First-principles data

Task: estimate the ωB97M-V/C-PCM//B3LYP-D4 result for the aqueous cleavage of the Si-O bond of Si(OH)3-OC(O)CH3 (a cluster model of deposited SiO2) by acid hydrolysis with H3O⁺ (microsolvated by 3 extra waters, 1 mol/L etchant, associative route) (remark: this method missed its lab check; probably too high, as the hydronium must stay beside the bond).
Answer: Gibbs free energy of the reactant complex relative to the separated reactants at 25 °C 35.4 kJ/mol, Gibbs free energy change at 25 °C from the separated reactants to transition state 1 (Si-O bond-forming step) 63.6 kJ/mol, G(adduct intermediate) − G(separated reactants) at 25 °C 44.2 kJ/mol, ΔG‡ of the second TS (Si–O scission with H transfer, 25 °C) measured from the separated reactants 47.7 kJ/mol and Gibbs energy ΔG of the post-reactive complex relative to the reactants at infinite separation (25 °C) 24.7 kJ/mol